DFT results

* chalcopyrite AgFeSe2 (space group I-42d): DFT-r2SCAN effective mass of electrons 1.62 m_e
* hexagonal Sc-Nb-Sn compound ScNbSn (space group P6_3/mmc): DFT-r2SCAN computed VBM–CBM gap 0.00 eV
* LiZnSb (space group F-43m): DFT-HSE06 atomic volume 21.5 Å³ per atom
* tetragonal La2O2Te (space group I4/mmm), temperature: 300: Boltzmann equation in PET-MAD, on a structure that the potential relaxed and DFT didn't proportion of lattice thermal conductivity due to interband phonon tunnelling at room temperature (Boltzmann transport, machine-learned interatomic potential) 1 %, relative weight of the four-phonon channel in the scattering of phonons that carry heat, from MLIP-based Boltzmann transport at room temperature 11 %, MLIP-BTE mean free path Λ_50 at 50% thermal conductivity accumulation at room temperature 35.0 nm
* orthorhombic TaNbN2I2 (space group Pmm2): r2SCAN+rVV10 magnetic moment 0.00 Bohr magnetons per atom
* 3C-AlN: r2SCAN+rVV10 magnetic moment 0.00 Bohr magnetons per atom
* tetragonal KRh2Ge2 (potassium rhodium germanide) (space group I4/mmm): DFT-r2SCAN atomic volume 20.4 Å³ per atom
* orthorhombic CdIBr (space group Pmc2_1): HSE06+D3 computed minimum direct band gap 3.40 eV, crystal density 4.92 g cm⁻³, decomposition energy (negative if stable) 59 meV/atom
* tetragonal K-Tl compound KTl4 (space group I4/mmm): DFT-r2SCAN solar absorption efficiency of a flat surface 38 %, quasi-static Q_LSPR (−ε_1/ε_2) at 800 nm 0.31, reflectance R at λ = 800 nm 69 %, T_vis (daylight, 10 nm thick film) 38 %, reflectance contrast between polarisations at 800 nm 16 points, ω_p,mid/ω_p,max (principal values) 1
* orthorhombic RhSb (rhodium antimonide) (space group Pnma): DFT-r2SCAN line resistivity at 8 nm linewidth and 300 K (square cross-section, r2SCAN) 46.0 μΩ cm
* ThTe2 (space group Pnma), gap: G0W0, wavelength: 1064, thickness: 500: r2SCAN+rVV10 with independent particles and G0W0's gap, where absorption reaches 1 per μm absorption onset (α = 1 μm⁻¹) 1.09 eV
* rhombohedral PbTiF6 (lead titanium fluoride) (space group R-3m): DFT-r2SCAN formation energy -3.28 eV/atom